DFT results

The (10-12) surface plane of hexagonal Ag3Sr7 [P63mc] was studied in DFT (r2SCAN), where its specific surface energy equals 0.46 J m⁻². Within DFT (r2SCAN), the (02-21) surface of Ta3MnFe8 [R3m] is found to have a specific surface energy of 2.85 J m⁻².